Calculated properties

At the r2SCAN+rVV10 level, indium gallium bromide (In₅GaBr₆) (#12) shows a volume of 32.1 Å³ per atom. According to r2SCAN+rVV10, Cs2Ce2NpS6 (C2/m) has a volume of 33.1 Å³ per atom.